compound & space group & case & theory & remark & spin-up minus spin-down electron count in the atom's Voronoi cell [electrons] & atomic s spin population ρ$_s$ (PAW sphere) [electrons] & p contribution to the site's PAW-sphere spin magnetisation [electrons] & d-orbital spin population in the atom's PAW sphere [electrons] \\
\hline
α-quartz SiO2 & P3221 & F on O's site next to F on O's site, charge -1, spin 1/2, about C1 symmetry, nucleus: Si with 4 O at 1.58 to 1.63 Å, 3.14 Å from the atom with the most spin & HSE06 & this charge is never the stable one & 0.009 & 0.003 & 0.004 & 0.002 \\